Computed values

Ga2AlB2N5 [R3m, rhombohedral] / PBEsol / average volume per atom 9 Å³/atom
chalcopyrite magnesium germanium arsenide / PBEsol / average volume per atom 25 Å³/atom
CaBiO2I [Cmcm] / MACE-MPA-0 (machine-learned potential) / average volume per atom 22 Å³/atom
PbZnBr2I2 [C2/m, monoclinic] / MACE-MPA-0+D3(BJ) (machine-learned potential) / average volume per atom 33 Å³/atom